Simulation summary

Ag3OF2 [#62] | r²SCAN | mean Bader charge (Ag): 0.81 e | mean Bader charge (O): -0.96 e | mean Bader charge (F): -0.74 e
ScMg2Rh [I4/mmm] | r²SCAN | interband ε2 (0.5 eV): 72 | interband ε2 (0.75 eV): 80 | interband ε2 (1 eV): 39 | interband ε2 (1.25 eV): 25 | interband ε2 (1.5 eV): 18 | interband ε2 (2 eV): 12
RbInGeTe3 [Cmcm] | r2SCAN+rVV10 | mean Bader charge (Rb): 0.80 e | mean Bader charge (In): 0.77 e | mean Bader charge (Ge): 0.50 e | mean Bader charge (Te): -0.69 e
CaLaPtZn [#38] | r²SCAN | mean Bader basin volume (Ca): 15.4 Å³ | mean Bader basin volume (La): 24.6 Å³ | mean Bader basin volume (Pt): 33.6 Å³ | mean Bader basin volume (Zn): 27.8 Å³